## Cd1 Mn1 Te2 in R3m
a test of r2SCAN+rVV10's magnetic order (no splitting calculated) results
mean altermagnetic splitting in HSE06: 0.000 eV

## In1 Mg1 P1 Te1 in Pmn21
HSEsol results
theoretical least direct gap: 1.88 eV
density: 4.33 g/cm³

## Be4 Cu1 Ti1 in Cmmm
r2SCAN meta-GGA results
volume: 10.0 Å³/atom

## Ru2 Sn1 U2 in P4/mbm
r2SCAN meta-GGA results
largest atomic moment: 1.64 μB
magnetisation: 0.38 T
size of the spin polarisation at Fermi level: 48 %
lead of parallel spins over the best other order: 21 meV per magnetic atom